DFT results

Crystal & Case & Method & Remark & Electronic reaction energy [eV] & Reaction free energy with each gas at 1 bar (200 °C) [eV] & Reaction free energy with each gas at 1 bar (300 °C) [eV] & Reaction free energy with each gas at 1 bar (400 °C) [eV] \\
\hline
the reaction WOCl4(g) + 3/2 chd(g) → W(s) + 4/3 C6H6(g) + CO(g) + 4 HCl(g) & chd: 1,3-cyclohexadiene & optB88-vdW//rev-vdW-DF2 & this method missed its lab check, putting depositions too far uphill & 2.96 & 0.04 & -0.47 & -0.99 \\
reaction Zr(N(CH3)2)4(g) + 2 SiH3N(CH3)2(g) → ZrSi2(s) + 6 CH3NCH2(g) + 6 H2(g) & - & optB88-vdW//rev-vdW-DF2 & this method missed its lab check, putting depositions too far uphill & 7.49 & 0.80 & -0.36 & -1.53 \\
reaction 2 AlH3(N(CH3)3)(g) + NiCp(NO)(g) → NiAl(s) + AlCp(g) + 2 N(CH3)3(g) + 1/2 H2(g) + NH3(g) + H2O(g) & - & rev-vdW-DF2 & this method missed its lab check, putting depositions too far uphill & -3.74 & -5.05 & -5.39 & -5.72 \\
reaction Ti(CH3)2Cp2(g) + 10 SiH2Cl2(g) → TiSi(s) + CpH(g) + 2 SiHCl3(g) + 7 SiCl2(g) + 7 CH4(g) & - & r²SCAN+rVV10//rev-vdW-DF2 & this method missed its lab check, putting depositions too far uphill & 4.36 & 0.75 & -0.12 & -0.98 \\
the reaction Co(iPr-dad)2(g) + Al(CH3CH(CH2)CH3)3(g) → CoAl(s) + 3 CH3C(CH2)CH3(g) + 4 CH3CCH(g) + 4 HCN(g) + 15/2 H2(g) & iPr-dad: 1,4-diisopropyl-1,4-diazabutadiene & RPBE//rev-vdW-DF2 & this method missed its lab check, putting depositions too far uphill & 13.31 & -1.05 & -3.54 & -6.04 \\
reaction 5 Ti(CH3)2Cp2(g) + 13 SiH4(g) → Ti5Si3(s) + 10 cyclo[CH(SiH3)CHCHCHCH](g) + 5 C2H4(g) + 16 H2(g) & - & RPBE//rev-vdW-DF2 & this method missed its lab check, putting depositions too far uphill & 6.19 & -3.66 & -5.44 & -7.25 \\
deposition of solid Pt by PtF$_{6}$(g) + 2 NH$_{3}$(g) → Pt(s) + N$_{2}$(g) + 6 HF(g) & - & optB88-vdW//rev-vdW-DF2 & this method missed its lab check, putting depositions too far uphill & -6.72 & -9.55 & -10.09 & -10.63 \\
the reaction CoCp(CO)2(g) + 2 Si2Cl6(g) + 5/2 H2(g) → CoSi(s) + 3 SiCl4(g) + CH3CH2CH3(g) + C2H2(g) + 2 CO(g) & - & optB88-vdW//rev-vdW-DF2 & this method missed its lab check, putting depositions too far uphill & 0.37 & -0.57 & -0.81 & -1.03 \\